Within mTASK, the radium magnesium calcium selenide Ra₂MgCaSe₄ in P2/m is found to have a calculated Eg of 3.74 eV. Within HSE06 hybrid DFT, the cesium silver chloride Cs₅AgCl₄ in I4/mmm (uniaxial strain ε = -1.6% along [001]) is found to have a cell parameter a of 5.083 angstrom, a lattice parameter c of 35.31 angstrom, a ρ_calc of 3.327 g cm⁻³, an average nearest-neighbor distance ⟨dNN⟩ of 3.474 angstrom, a shortest Ag–neighbor distance in the first coordination shell of 3.594 angstrom and a longest Ag–neighbour distance in the first coordination sphere of 3.699 angstrom.